First-principles data

Task: estimate the r²SCAN+rVV10 result for monoclinic Cs2Pb2Te3 in C2/c, No. 15.
Answer: average net Bader charge per Cs atom 0.76 e, average net Bader charge per Pb atom 0.66 e and average net Bader charge per Te atom -0.94 e

Q: What does r²SCAN give for orthorhombic SrAg2Zn in Pnma, No. 62 (remark: elastically unstable)?
A: The stiffness coefficient c44 is -3.2 GPa, the stiffness coefficient c55 is 17.4 GPa and the stiffness coefficient c66 is 20.0 GPa.